DFT results

| Compound | Theory | Remark | Result |
|---|---|---|---|
| a single Ga adatom on monolayer MoSe2 | transition-state theory on r2SCAN+rVV10 | this method missed its lab check on barriers; the program warned about an electronic state; may depend on the cell and k-mesh | rate constant k_hop(25 °C) per path, easiest direction 1.3e+10 s⁻¹; rate constant k_hop(100 °C) per path, easiest direction 4.1e+10 s⁻¹; rate constant k_hop(250 °C) per path, easiest direction 1.5e+11 s⁻¹ |
| Na/Hf(0001) (single adatom) | transition-state theory on r2SCAN+rVV10 with PBEsol's prefactor | this method missed its lab check on barriers; the program warned about an electronic state; the slab's magnetism may be an artefact; only a scale, as the barrier is under 3 kT | rate constant k_hop(25 °C) per path, easiest direction 3.6e+11 s⁻¹; rate constant k_hop(100 °C) per path, easiest direction 4.4e+11 s⁻¹; rate constant k_hop(250 °C) per path, easiest direction 5.6e+11 s⁻¹; rate constant k_hop(400 °C) per path, easiest direction 6.4e+11 s⁻¹ |